r2SCAN gives off-center O on Ru's site in Ru (P63/mmc) (remark: another form has nearly the same energy) a ΔV_rel, 216-site supercell of -0.9 Å^3, a d_min(defect–Ru) of 2.09 Å, a distance of the O defect atom from the centre of its site of 0.95 Å and a Bader net charge of the oxygen atom forming the defect of -0.93 e.

HSE06 predicts that the (W_In–V_Ga) defect complex in ZnGaInO4 (P2/m, no. 10) (no cation disorder, lowest-energy defect geometry at each charge) (remark: the supercell may bias an open shell's anisotropy; not checked against measurements) has a ΔE_form at ε_vol = -1.5% (hydrostatic), q = +1, E_F at VBM of 44 meV, a ΔE_form at ε_vol = +1.5% (hydrostatic), q = +1, E_F at VBM of -106 meV, a change in defect formation energy at +2% biaxial strain in the (001) plane for charge state +1, with the Fermi level at the VBM of 7 meV, a ΔE_f (q = +1, E_F = E_VBM) at -1% strain under uniaxial stress along [100] of -18 meV and a ΔE_f (q = +1, E_F = E_VBM) at +1% strain under uniaxial stress along [100] of 8 meV.

r2SCAN+rVV10 gives a 3-atom tungsten cluster on the α-cristobalite SiO2(101) surface functionalized with 4.9 Si-CH3 groups/nm² (remark: this method missed its lab check; reactions weren't searched for, so a lower one may exist) an energy of a surface-bond-breaking form relative to the ground-state intact form of -1.30 eV.

r2SCAN+rVV10 predicts that an Al atom (in C2H6Al; bonded to 2 C, and to 2 O of the surface) of the adsorbed product of the step O-SiMe3* + Al2Me6 → O-Al2Me5* + SiMe4 (earlier: SiMe3(NMe2) binds at O-H and loses NMe2 as HNMe2) on hydroxylated alpha-phase Al2O3 (0001) with 15.3 × 10¹⁴ bridging OH groups per cm² (coverage 0.73 × 10¹⁴ cm⁻²) (remark: the product may have lower forms) has a shortest Al–C bond length of 1.99 Å, a max. Al-C bond distance of 2.02 Å, a length of the shortest bond from aluminum to surface oxygen of 1.77 Å, a longest Al–O bond length to the surface of 1.87 Å and a height h above the top non-H atom of the adsorbate-free slab of 1.4 Å.

DD-PBE0 on HSE06 geometries gives the (Ge_Si–Co_i) defect complex in Si (charge +1, spin 1, about C2v symmetry, nucleus: Si with 4 Si at 2.35 to 2.39 Å and 1 Co at 2.42 Å, 2.42 Å from the atom with the most spin, mean of 2 alike) (remark: the isotropic part lacks core polarization) a ²⁹Si isotropic hyperfine coupling constant of -4.75 MHz and an axial component b of the ²⁹Si hyperfine tensor (A∥ = a + 2b) of 1.71 MHz.

rev-vdW-DF2 gives the reaction H2* → 2 H* on Mo(110) precovered with 3.6 Br per nm² (1.12 nm² cell) (remark: this method missed its lab check on clean surfaces' barriers) an energy barrier for the surface reaction from the adsorbed initial state of 0.09 eV, a reverse reaction barrier with respect to separately adsorbed products of 1.06 eV, a TS energy vs. gas-phase reactant of -0.29 eV and an E_TS(covered) − E_TS(clean), both relative to the gas phase of 0.05 eV.

LDA on r2SCAN+rVV10 geometries predicts that a free-standing (001) slab of antipolar orthorhombic (Pbca) HfO2 with 6 cation layers (hkl for a 10.0 × 5.2 × 5.0 Å cell, adsorbate-free, in-plane cell optimized, areas quoted as cleaved) (remark: not checked against measurements) has a surface energy γ (mean of both faces) of 2.00 J/m^2, an energy with respect to the bulk monoclinic (P21/c) phase of 571.4 meV per cation, a total energy of the corresponding bulk phase relative to the bulk m-phase (P21/c) of 28.9 meV per cation and an absolute value of the vacuum-level discontinuity across the film of 0.00 eV.